Computed values

## tantalum selenide (Ta2Se5) (No. 59), two-dimensional (2D) nanosheet, 2 layers thick
PBE results
ionization energy: 6.08 eV

## corundum-type In2O3 (No. 167), (10-11) facet, 4.6 Å thick
HSE06@PBE results
ionization energy: 7.16 eV
lab value: In2O3 (Ia-3): ionisation energy 8.15 eV

## scandium aluminum nitride (ScAlN2) (No. 8), (010) facet, 15.2 Å thick
r2SCAN results
ionization energy: 4.57 eV

## vacancy-ordered double perovskite Cs2TeI6, (111) facet, 13.4 Å thick
HSE06@PBE results
ionization energy: 6.06 eV

## wurtzite GaAs, (10-10) facet, 6.9 Å thick
LDA results
ionization energy: 5.03 eV
lab value: GaAs (F-43m): ionisation energy 5.4 eV (clean surface prepared in UHV, approximate)

## gallium aluminum selenide (GaAlSe3) (No. 9), (010) facet, 13.7 Å thick
PBEsol results
ionization energy: 6.02 eV

## As2 Se3, two-dimensional (2D) nanosheet
LDA results
ionization energy: 5.35 eV

## yttrium nitride (YN), (001) surface slab, ~7 Å thick
r2SCAN results
ionization energy: 3.27 eV

## AlBN2 (R3m), (11-20) surface, 4.3 Å film
PBEsol results
ionization energy: 4.81 eV

## As2 S2 Se1, two-dimensional (2D) nanosheet
PBE results
ionization energy: 5.70 eV

## Hg5Se2Te3 (R3m), (11-20) surface, 6.9 Å film
PBE results
ionization energy: 5.11 eV

## cadmium mercury zinc sulfide (CdHgZn3S5) (No. 160), (11-20) facet, 7.8 Å thick
PBEsol results
ionization energy: 6.01 eV

## SnSiGe2 (R3m), (11-20) surface, 8.2 Å film, hydrogen-capped
PBE results
ionization energy: 4.54 eV

## Hf2 S2 Se1 Te1, two-dimensional (2D) nanosheet
PBEsol results
ionization energy: 4.93 eV

## tin oxide (SnO) (No. 31), two-dimensional (2D) nanosheet, 4 layers thick
r2SCAN+rVV10 results
ionization energy: 5.23 eV
lab value: SnO (P4/nmm): ionisation energy 4.65 eV (film, p-type, measured in air, photoelectron spectroscopy in air)

## LiNbO2 (P63/mmc), (11-20) surface, 7.2 Å film
PBEsol results
ionization energy: 3.05 eV